{"compound": "anatase TiO2", "space_group": "#141", "system": "Ti-site Co (Co_Ti), charge -1, spin 2, about Cs symmetry, nucleus: O with 2 Ti at 1.87 to 1.94 Å and 1 Co at 2.02 Å, 2.02 Å from the atom with the most spin", "method": "HSE06", "oxygen-17 hyperfine interaction tensor eigenvalue closest to zero [MHz]": -13.2, "¹⁷O A-tensor eigenvalue of intermediate magnitude [MHz]": -13.4, "¹⁷O principal hyperfine coupling constant (largest in magnitude) [MHz]": -22.6, "core spin-polarisation contribution to A_iso(¹⁷O) [MHz]": 2.70}
{"compound": "monoclinic HfO2", "space_group": "P21/c", "system": "Ca on Hf's site next to Ti on Hf's site, charge -1, spin 1/2, about C1 symmetry, nucleus: O with 1 Ti at 1.87 Å, 1 Hf at 2.12 Å and 1 Ca at 2.53 Å, 2.16 Å from the atom with the most spin", "method": "HSE06", "remark": "this charge is never the stable one", "oxygen-17 hyperfine interaction tensor eigenvalue closest to zero [MHz]": 12.3, "¹⁷O A-tensor eigenvalue of intermediate magnitude [MHz]": 14.3, "¹⁷O principal hyperfine coupling constant (largest in magnitude) [MHz]": -180, "core spin-polarisation contribution to A_iso(¹⁷O) [MHz]": 56.4}
{"compound": "monoclinic ZrO2", "space_group": "P21/c", "system": "F on O's site next to Ge on Zr's site, charge 0, spin 1/2, on the O site with 3 Zr at a mean 2.09 Å, about C1 symmetry, nucleus: O with 1 Ge at 1.89 Å and 3 Zr at 2.18 to 2.32 Å, 1.89 Å from the atom with the most spin", "method": "HSE06", "remark": "this charge is never the stable one", "oxygen-17 hyperfine interaction tensor eigenvalue closest to zero [MHz]": -23.9, "¹⁷O A-tensor eigenvalue of intermediate magnitude [MHz]": -23.9, "¹⁷O principal hyperfine coupling constant (largest in magnitude) [MHz]": -46.3, "core spin-polarisation contribution to A_iso(¹⁷O) [MHz]": 5.46}
{"compound": "alpha-Al2O3", "space_group": "R-3c", "system": "Ga on Al's site next to interstitial Cu, charge +3, spin 1, about C1 symmetry, nucleus: O with 4 Al at 1.91 to 2.13 Å and 1 Cu at 1.92 Å, 1.92 Å from the atom with the most spin", "method": "HSE06", "oxygen-17 hyperfine interaction tensor eigenvalue closest to zero [MHz]": -3.85, "¹⁷O A-tensor eigenvalue of intermediate magnitude [MHz]": -3.92, "¹⁷O principal hyperfine coupling constant (largest in magnitude) [MHz]": -48.1, "core spin-polarisation contribution to A_iso(¹⁷O) [MHz]": 11.6}
{"compound": "HfZrO4", "space_group": "#7", "system": "complex formed by Hf-site Ta and Zr-site Y (Ta_Hf–Y_Zr), polar orthorhombic phase, Hf and Zr in alternate (001) planes, charge +1, spin 1/2, about C1 symmetry, nucleus: O with 2 Hf at 2.09 to 2.13 Å, 1 Zr at 2.20 Å and 1 Y at 3.02 Å, 2.7 Å from the atom with the most spin", "method": "HSE06", "remark": "a lower, rearranged state exists", "oxygen-17 hyperfine interaction tensor eigenvalue closest to zero [MHz]": 0.27, "¹⁷O A-tensor eigenvalue of intermediate magnitude [MHz]": 0.51, "¹⁷O principal hyperfine coupling constant (largest in magnitude) [MHz]": -25.2, "core spin-polarisation contribution to A_iso(¹⁷O) [MHz]": 7.16}
{"compound": "alpha-quartz SiO2", "space_group": "#154", "system": "complex formed by O-site N and a Li interstitial defect (N_O–Li_i), charge -1, spin 1/2, about C1 symmetry, nucleus: O with 2 Si at 1.60 to 1.66 Å, 1.66 Å from the atom with the most spin", "method": "HSE06", "remark": "this charge is never the stable one", "oxygen-17 hyperfine interaction tensor eigenvalue closest to zero [MHz]": -71.0, "¹⁷O A-tensor eigenvalue of intermediate magnitude [MHz]": -71.4, "¹⁷O principal hyperfine coupling constant (largest in magnitude) [MHz]": -80.9, "core spin-polarisation contribution to A_iso(¹⁷O) [MHz]": 0.96}